non-crystalline Ga-Zn oxide of metal composition Ga:Zn = 5:1, Ga atom (bonded to 4 O; to 5 O without the defect; 2.04 Å from the defect) at an O vacancy holding two H (charge +2; as one H on metal and a hydroxyl; the missing O was bonded to 3 Ga; nearest metals Ga at 1.9 Å, Ga at 2.0 Å, Ga at 2.1 Å, Zn at 3.0 Å and Ga at 3.1 Å) by HSE06 on r2SCAN geometries (remark: such values missed their lab check; a learned potential made the glass) => ⁷¹Ga C_Q -22.8 MHz
amorphous In-Ga-Zn-O (In:Ga:Zn = 1:4:1), Ga atom (bonded to 5 O; 3.30 Å from the defect) at an O vacancy (charge +2; the missing O was bonded to 1 In and 2 Ga; nearest metals Ga at 2.6 Å, In at 2.6 Å, Ga at 2.8 Å, Ga at 3.0 Å and Ga at 3.2 Å) by r²SCAN (remark: such values missed their lab check; a learned potential made the glass) => ⁷¹Ga C_Q 3.5 MHz, asymmetry parameter η of the electric field gradient tensor 0.40